Computed values

At the rev-vdW-DF2 level, N2* on Pt(111) shows a shortest bond from adsorbate N to surface Pt of 1.96 Å and a N-N bond length within the adsorbate of 1.11 Å.